tetragonal Zr4NiGa (space group I422), (100) slab, 10.0 Å thick film; r²SCAN+rVV10; D(E) averaged from about 0.2 eV below to about 0.2 eV above E_F 1.157 states/eV per atom